PBEsol ΔSCF on r²SCAN+rVV10 geometries predicts that a Hf atom (in C8H21HfN2O; bonded to 2 N and O, and to 2 O of the surface) of the adsorbed product of the step O-Hf(NEt2)3* + H2O → O-Hf(NEt2)2(OH)* + HNEt2 (earlier: Hf(NEt2)4 binds at O-H and loses NEt2 as HNEt2) on hydroxylated monoclinic HfO2(-111), with 2.3 terminal OH and 2.3 bridging OH per nm² (coverage 0.76 per nm²) (remark: its lab check passed, but had no case like this; the product may have lower forms; less sure for a transition metal in a compound) has an E$_{B}$(Hf 4f7/2) − E$_{B}$(substrate Hf 4f7/2) of -0.40 eV.